Simulation summary

When an O atom (neighbours In at 2.10 Å (which has 5 O), In at 2.12 Å (5 O), In at 2.20 Å (5 O); 5.63 Å from the defect) at an O vacancy holding one H (charge 0; as H on metal; the missing O was bonded to 2 In, 1 Ga and 1 Zn; nearest metals Zn at 2.0 Å, In at 2.3 Å, In at 2.3 Å, Ga at 2.3 Å and Ga at 3.3 Å) in amorphous indium gallium zinc oxide with an atomic ratio of In:Ga:Zn = 4:1:1 is calculated with DFT-r2SCAN (remark: a learned potential made the glass; it may ionize in a larger cell; this form is never the stable one in HSE06), the net s spin on the atom (in its PAW sphere) is 0.007 electrons and the net p spin on the atom (in its PAW sphere) is 0.042 electrons. We ran LAK on r2SCAN geometries on an In atom (neighbours O at 2.00, 2.12, 2.13 and 2.18 Å; H at 1.93 Å; nearest metal Ga at 3.08 Å; 1.93 Å from the defect) at an O vacancy holding one H (charge 0; as H on metal; the missing O was bonded to 2 In and 1 Zn; nearest metals In at 1.8 Å, In at 2.0 Å, In at 2.6 Å, Ga at 3.2 Å and Ga at 3.3 Å) in amorphous phase of InGaZnO$_4$ (270 K/ps quench) (remark: a learned potential made the glass; this form is never the stable one in HSE06) and found that its net s spin on the atom (in its PAW sphere) is 0.005 electrons, its net p spin on the atom (in its PAW sphere) is 0.008 electrons and its net d spin on the atom (in its PAW sphere) is 0.002 electrons. We ran LAK on r2SCAN geometries on a Ga atom (neighbours O at 1.84, 1.86, 1.86 and 1.97 Å; nearest metal Ga at 2.85 Å; 4.83 Å from the defect) at an O vacancy (charge +1; the missing O was bonded to 3 Ga; nearest metals Ga at 1.8 Å, Ga at 2.1 Å, Ga at 2.6 Å, Ga at 3.1 Å and Ga at 3.1 Å) in a-Ga-Zn-O (cation ratio Ga:Zn = 5:1) (remark: a learned potential made the glass; this form is never the stable one in HSE06) and found that its net s spin on the atom (in its PAW sphere) is 0.001 electrons, its net p spin on the atom (in its PAW sphere) is 0.001 electrons and its net d spin on the atom (in its PAW sphere) is 0.001 electrons. We ran LAK on r2SCAN geometries on a Zn atom (neighbours O at 1.97, 1.99, 2.00 and 2.01 Å; nearest metal Zn at 2.64 Å; 4.08 Å from the defect) at an O vacancy (charge +1; the missing O was bonded to 1 In and 3 Zn; nearest metals In at 1.6 Å, Zn at 2.0 Å, Zn at 2.2 Å, Zn at 2.6 Å and Zn at 3.0 Å) in amorphous indium gallium zinc oxide with an atomic ratio of In:Ga:Zn = 5:1:6 (remark: a learned potential made the glass; this form is never the stable one in HSE06) and found that its net s spin on the atom (in its PAW sphere) is 0.002 electrons, its net p spin on the atom (in its PAW sphere) is 0.002 electrons and its net d spin on the atom (in its PAW sphere) is 0.002 electrons. When a Zn atom (neighbours O at 1.86, 1.93 and 1.96 Å; nearest metal Ga at 2.52 Å; 2.68 Å from the defect) at an O vacancy holding one H (charge 0; as H on metal; the missing O was bonded to 1 Ga and 3 Zn; nearest metals Ga at 1.7 Å, Zn at 2.2 Å, Zn at 2.3 Å, Zn at 2.7 Å and Zn at 3.3 Å) in amorphous Ga-Zn oxide (Ga:Zn = 1:5) is calculated with HSE06 on r2SCAN geometries (remark: a learned potential made the glass; it may ionize in a larger cell; this form is never the stable one in HSE06), the net s spin on the atom (in its PAW sphere) is 0.032 electrons, the net p spin on the atom (in its PAW sphere) is 0.056 electrons and the net d spin on the atom (in its PAW sphere) is 0.024 electrons. We ran LAK on r2SCAN geometries on an O atom (neighbours Ga at 1.88 Å (which has 5 O), Ga at 1.89 Å (5 O), Ga at 2.02 Å (5 O); H at 2.18 Å; 2.18 Å from the defect) at interstitial H (charge 0; as H on metal; nearest metals Zn at 2.0 Å, Ga at 2.1 Å, Ga at 2.6 Å, Ga at 2.9 Å and Ga at 3.2 Å) in amorphous indium gallium zinc oxide with an atomic ratio of In:Ga:Zn = 1:4:1 (remark: a learned potential made the glass; this form is never the stable one in HSE06) and found that its net s spin on the atom (in its PAW sphere) is 0.006 electrons and its net p spin on the atom (in its PAW sphere) is 0.122 electrons. When a Ga atom (neighbours O at 1.80, 1.84 and 1.91 Å; nearest metal Ga at 2.77 Å; 1.78 Å from the defect) with the most spin in its sphere at an O vacancy (charge +1; the missing O was bonded to 3 Ga; nearest metals Ga at 1.7 Å, Ga at 1.8 Å, Ga at 2.3 Å, Ga at 2.7 Å and Ga at 3.4 Å) in a-In-Ga-O (cation ratio In:Ga = 1:5) is calculated with LAK on r2SCAN geometries (remark: a learned potential made the glass; the structure isn't a minimum in HSE06; this form is never the stable one in HSE06), the net s spin on the atom (in its PAW sphere) is 0.072 electrons, the net p spin on the atom (in its PAW sphere) is 0.080 electrons and the net d spin on the atom (in its PAW sphere) is 0.006 electrons. We ran HSE06 on r2SCAN geometries on a Zn atom (neighbours O at 1.93, 1.99, 1.99, 2.12 and 2.45 Å; nearest metal Zn at 2.86 Å; 5.49 Å from the defect) at an O vacancy holding one H (charge 0; as H on metal; the missing O was bonded to 1 In and 3 Ga; nearest metals Ga at 1.7 Å, In at 2.2 Å, Ga at 2.3 Å, Ga at 2.4 Å and Ga at 3.0 Å) in amorphous indium gallium zinc oxide with an atomic ratio of In:Ga:Zn = 1:3:2 (remark: a learned potential made the glass; this form is never the stable one in HSE06) and found that its net s spin on the atom (in its PAW sphere) is 0.002 electrons, its net p spin on the atom (in its PAW sphere) is 0.001 electrons and its net d spin on the atom (in its PAW sphere) is 0.001 electrons. We ran LAK on r2SCAN geometries on a Zn atom (neighbours O at 1.96, 2.02, 2.02 and 2.20 Å; nearest metal Zn at 2.81 Å; 2.32 Å from the defect) at an O vacancy (charge +1; the missing O was bonded to 2 In and 2 Zn; nearest metals In at 1.8 Å, Zn at 2.3 Å, Zn at 2.6 Å, In at 2.6 Å and Zn at 3.3 Å) in a-In-Zn-O (cation ratio In:Zn = 2:1) (remark: a learned potential made the glass; it may ionize in a larger cell; this form is never the stable one in HSE06) and found that its net s spin on the atom (in its PAW sphere) is 0.000 electrons, its net p spin on the atom (in its PAW sphere) is 0.017 electrons and its net d spin on the atom (in its PAW sphere) is 0.026 electrons. We ran DFT-r2SCAN on an O atom (neighbours Ga at 1.80 Å (which has 3 O), Ga at 1.84 Å (4 O), In at 2.17 Å (6 O); 3.1 Å from the defect) at an O vacancy (charge +1; the missing O was bonded to 1 In and 3 Ga; nearest metals Ga at 1.8 Å, Ga at 1.8 Å, Ga at 2.3 Å, In at 2.8 Å and Ga at 3.1 Å) in amorphous In-Ga oxide (In:Ga = 1:2) (remark: a learned potential made the glass; this form is never the stable one in HSE06) and found that its net s spin on the atom (in its PAW sphere) is 0.005 electrons and its net p spin on the atom (in its PAW sphere) is 0.034 electrons. We ran HSE06 on r2SCAN geometries on an In atom (neighbours O at 2.04, 2.12, 2.13, 2.30, 2.36 and 2.38 Å; nearest metal Zn at 2.99 Å; 3.72 Å from the defect) at an O vacancy (charge +1; the missing O was bonded to 1 In and 3 Zn; nearest metals Zn at 1.9 Å, In at 1.9 Å, Zn at 2.3 Å, Zn at 2.5 Å and Zn at 3.5 Å) in amorphous indium gallium zinc oxide with an atomic ratio of In:Ga:Zn = 1:1:2 (remark: a learned potential made the glass; this form is never the stable one in HSE06) and found that its net s spin on the atom (in its PAW sphere) is 0.001 electrons, its net p spin on the atom (in its PAW sphere) is 0.000 electrons and its net d spin on the atom (in its PAW sphere) is 0.001 electrons. When a Zn atom (neighbours O at 2.00, 2.00, 2.02 and 2.06 Å; H at 1.84 Å; nearest metal Zn at 2.85 Å; 1.84 Å from the defect) at interstitial H (charge 0; as H on metal; nearest metals Zn at 1.7 Å, Zn at 1.8 Å, Zn at 2.8 Å, Zn at 2.9 Å and In at 2.9 Å) in amorphous In-Zn oxide (In:Zn = 1:3) is calculated with DFT-r2SCAN (remark: a learned potential made the glass; the structure isn't a minimum in HSE06; this form is never the stable one in HSE06), the net s spin on the atom (in its PAW sphere) is -0.005 electrons, the net p spin on the atom (in its PAW sphere) is 0.001 electrons and the net d spin on the atom (in its PAW sphere) is 0.045 electrons.